* Hf2ZrNi4Bi2Sb2 [I-42m]: r²SCAN mean Bader basin volume (Hf) 14.7 Å³, mean Bader basin volume (Zr) 15.1 Å³, mean Bader basin volume (Ni) 16.6 Å³, mean Bader basin volume (Bi) 30.7 Å³, mean Bader basin volume (Sb) 26.9 Å³
* Y2Pd3CuGe4 (yttrium palladium copper germanide) [P-4m2, no. 115]: r²SCAN mean Bader basin volume (Y) 16.0 Å³, mean Bader basin volume (Pd) 20.5 Å³, mean Bader basin volume (Cu) 14.5 Å³, mean Bader basin volume (Ge) 18.0 Å³
* Ge4PbSe5 [C2/m, no. 12]: r²SCAN mean Bader basin volume (Pb) 24.6 Å³, mean Bader basin volume (Ge) 18.6 Å³, mean Bader basin volume (Se) 27.7 Å³
* Y4Pt2O (yttrium platinum oxide) [P21/m, no. 11]: r²SCAN mean Bader basin volume (Y) 17.8 Å³, mean Bader basin volume (Pt) 39.5 Å³, mean Bader basin volume (O) 13.5 Å³
* Sr2CaCu intermetallic [Cmcm, no. 63]: r²SCAN mean Bader basin volume (Sr) 30.6 Å³, mean Bader basin volume (Ca) 37.4 Å³, mean Bader basin volume (Cu) 54.8 Å³
* CuMn3O8 (copper manganese oxide) [R-3m, no. 166]: r2SCAN+U mean Bader basin volume (Cu) 7.5 Å³, mean Bader basin volume (Mn) 6.7 Å³, mean Bader basin volume (O) 13.0 Å³
* (NH4)2Nd2(CO3)(C2O4)3·2H2O [P-1, no. 2]: r2SCAN+rVV10 mean Bader basin volume (N) 14.9 Å³, mean Bader basin volume (H) 2.3 Å³, mean Bader basin volume (Nd) 15.6 Å³, mean Bader basin volume (C) 4.6 Å³, mean Bader basin volume (O) 15.7 Å³
* Cu3Co3Te2O12 [I213]: r2SCAN+U mean Bader basin volume (Cu) 9.8 Å³, mean Bader basin volume (Co) 10.1 Å³, mean Bader basin volume (Te) 8.8 Å³, mean Bader basin volume (O) 11.9 Å³
* Pd2RuTe2 (palladium ruthenium telluride) [Ibam, no. 72]: r²SCAN mean Bader basin volume (Pd) 18.1 Å³, mean Bader basin volume (Ru) 16.1 Å³, mean Bader basin volume (Te) 22.6 Å³
* AlTe2 [C2/m]: r2SCAN+rVV10 mean Bader basin volume (Al) 8.7 Å³, mean Bader basin volume (Te) 41.4 Å³
* Fe4Pd5Au intermetallic [P4/mmm, no. 123]: r²SCAN mean Bader basin volume (Fe) 11.1 Å³, mean Bader basin volume (Pd) 16.2 Å³, mean Bader basin volume (Au) 17.3 Å³
* MnTh2Se5 (manganese thorium selenide) [C2/c, no. 15]: r2SCAN+rVV10 mean Bader basin volume (Mn) 12.1 Å³, mean Bader basin volume (Th) 21.2 Å³, mean Bader basin volume (Se) 28.8 Å³
* Rh5In3 [Cmmm]: r²SCAN mean Bader basin volume (Rh) 16.8 Å³, mean Bader basin volume (In) 14.3 Å³
* ErNiO3 (erbium nickel oxide) [P21/c, no. 14]: r2SCAN+U mean Bader basin volume (Er) 11.9 Å³, mean Bader basin volume (Ni) 7.3 Å³, mean Bader basin volume (O) 10.9 Å³
* Dy12Re5C15 (dysprosium rhenium carbide) [P-62m, no. 189]: r²SCAN mean Bader basin volume (Dy) 15.7 Å³, mean Bader basin volume (Re) 20.8 Å³, mean Bader basin volume (C) 14.1 Å³
* Ba2YScTe5 (barium yttrium scandium telluride) [Cmc21, no. 36]: r2SCAN+rVV10 mean Bader basin volume (Ba) 28.6 Å³, mean Bader basin volume (Y) 16.9 Å³, mean Bader basin volume (Sc) 12.8 Å³, mean Bader basin volume (Te) 46.7 Å³
* Mg5AgAl [C2/c]: r²SCAN mean Bader basin volume (Mg) 11.0 Å³, mean Bader basin volume (Ag) 43.4 Å³, mean Bader basin volume (Al) 44.4 Å³
* SrLa2Zn2Ga2 intermetallic [R-3m, no. 166]: r²SCAN mean Bader basin volume (Sr) 21.5 Å³, mean Bader basin volume (La) 25.2 Å³, mean Bader basin volume (Zn) 23.2 Å³, mean Bader basin volume (Ga) 27.9 Å³
* AsNSc3 [Cmcm, no. 63]: r²SCAN mean Bader basin volume (Sc) 11.8 Å³, mean Bader basin volume (As) 29.9 Å³, mean Bader basin volume (N) 15.2 Å³
* C20H24Cl2N8Ru [I4]: r2SCAN+rVV10 mean Bader basin volume (Ru) 12.6 Å³, mean Bader basin volume (C) 9.8 Å³, mean Bader basin volume (N) 14.5 Å³, mean Bader basin volume (H) 6.3 Å³, mean Bader basin volume (Cl) 29.6 Å³
* CaTaIr2 intermetallic [P4/mmm, no. 123]: r²SCAN mean Bader basin volume (Ca) 12.9 Å³, mean Bader basin volume (Ta) 11.8 Å³, mean Bader basin volume (Ir) 24.3 Å³
* TlS (thallium sulfide) [R-3m, no. 166]: r2SCAN+rVV10 mean Bader basin volume (Tl) 23.9 Å³, mean Bader basin volume (S) 25.5 Å³
* Co7Na4O24P6 [Cm, no. 8]: r2SCAN+U mean Bader basin volume (Na) 9.3 Å³, mean Bader basin volume (Co) 9.5 Å³, mean Bader basin volume (P) 2.8 Å³, mean Bader basin volume (O) 14.5 Å³
* BaAg8Te6 [R-3]: r2SCAN+rVV10 mean Bader basin volume (Ag) 20.2 Å³, mean Bader basin volume (Ba) 28.5 Å³, mean Bader basin volume (Te) 38.7 Å³